DFT results

Co₂Cu₃Pt₂ (space group C2/m, no. 12) ((001)-plane biaxial strain: -0.75%) was studied in HSE03, where its net moment equals 0.7 μB/atom.

Hf₂S₅SnTe (space group P3m1, no. 156) ((0001)-plane biaxial strain: +1.5%) was studied in HSE12s, where its calculated band gap equals 0.0 eV.